HSE06 predicts that the (100) surface of RbCl3 (space group P-1) (22.0 Å film) has a computed E_gap of 3.83 eV.
optPBE-vdW gives a (110)-oriented HfRhCuAl surface (space group F-43m, #216) (thickness t = 4.4 Å) a workfunction of 4.14 eV.
r2SCAN gives Ag7Cu2 (space group P-3m1, #164) a D(E) averaged from about 0.2 eV below to about 0.2 eV above EF of 0.265 states/eV per atom.
HSE06 gives Cs2SrCdAs2 (space group P-4m2) a computed largest gap near EF of 1.221 eV and a computed energy gap between occupied and unoccupied states of 1.221 eV.
r2SCAN predicts that Sb_As in Rh2Ni2AsP (space group P4mm, #99) (1/4 substitution) has a unit-cell parameter a of 3.555 angstrom, a lattice parameter c of 6.059 angstrom, an average distance from the impurity site to the 9 nearest atoms of 2.567 angstrom and a volume change per atom of 2.314 %.
r2SCAN predicts that P_O in α-beryllium oxide (6.25% P doping) has a total spin magnetic moment of the cell of 1 μ_B and a highest spin moment of any atom of 0.310 μ_B.
In experiments on SrAl4O7 (C2/c), the optical gap is 5.11 eV (powder, doped with 15% Dy3+, combustion synthesis, UV absorption). rSCAN gives SrAl4O7 (space group C2/c) a computed largest gap near EF of 4.442 eV and a computed energy gap between occupied and unoccupied states of 4.442 eV.
r2SCAN+D3(BJ)-ATM gives Cd_Ga (site 3 of 4) in Mg2ZnGa9 (space group P4/mmm, #123) (1/18 substitution) (remark: doubtful: it includes the strain energy of another functional's geometry) a substitution energy of 0.19 eV.
PBEsol predicts that In_Si (next to 3 Co and 1 Ni) in TaCoNiSi3 (space group R3m, #160) (1/12 substitution) has a substitution energy of 2.29 eV.
PBEsol predicts that a (101) film of CoAu5 (about 11 Å thick ({331} on the underlying cubic axes), with Ag for the outermost Au) has an average distance from each atom to its closest neighbor of 2.654 angstrom, an out-of-plane distance between the outermost atoms of 10.11 angstrom and a shortest interatomic distance between a substituted site and the remainder of the film of 2.688 angstrom.
As measured, undoped YNbO4 (C2/c) has an optical gap of 4.3 eV (luminescence excitation spectrum). DD-RSH-CAM gives Re_Nb in scheelite yttrium niobate (1/8 substitution) (remark: doubtful) a computed largest gap near EF of 4.151 eV.
HSE06 gives V_Mo^{0} (site 1 of 4) in TiNbMo6 (space group Amm2, #38) (32 atoms per supercell) a D(E) averaged from about 0.4 eV below to about 0.4 eV above EF of 0.612 states/eV per atom.
PBEsol gives Cd2Hg2ZnSe3S2 (space group Cm) a ΔE_mix vs. Cm Cd2Hg2ZnS5 and Cm Cd2Hg2ZnSe5 of 3.580 meV atom⁻¹.
PBEsol gives a (11-20)-oriented Cd5SSeTe3 surface (space group R3m, #160) (thickness t = 8.9 Å) an IP of 5.47 eV.
HSE06 predicts that a (100)-oriented In3Al2AsSb4 surface (space group I-4m2, #119) (thickness t = 6.7 Å) has an electron affinity of 4.50 eV.
LDA gives P_Ga^{0} in InGaPSb (space group I212121, #24) (relative to the pure elements, supercell of 32 atoms) (remark: doubtful: it includes the strain energy of another functional's geometry) an E_form of 1.89 eV.
r2SCAN+D3(BJ) predicts that Se substituting for O in Ba2ZrSnO6 (space group Fm-3m) (1 in 24) has a substitution energy of 5.62 eV.
r2SCAN gives a (110)-oriented MgAg8In2 surface (space group C2/m, #12) (thickness t = 8.1 Å) a workfunction of 4.07 eV.
LDA gives N substituting for S in MgCu2SiS2Se2 (space group C2) (1 in 8) (remark: doubtful) a total spin magnetic moment of the cell of 0.000 μ_B and a highest spin moment of any atom of 0.000 μ_B.
rev-vdW-DF2 predicts that ScSiTe3 (space group P-31m, #162) has a softest optical mode frequency at q = 0 (negative if unstable) of 54.82 cm⁻¹.
PBEsol predicts that Rb2CuAuI2Br4 (space group Fmmm, #69) has a cell volume per atom of 32.7 Å³ per atom.
PBEsol predicts that Te_Lu in M-type lutetium tantalate (space group C2/c, #15) (1/4 substitution) has a total spin magnetic moment of the cell of 1 μ_B and a highest spin moment of any atom of 0.112 μ_B.
PBEsol predicts that Hf3ZrO (space group Pm-3m, #221) has a ν_VRH of 0.271.
PBEsol gives a (001)-oriented Ir4InSe8 surface (space group F-43m, #216) (thickness t = 10.6 Å) a workfunction of 5.10 eV.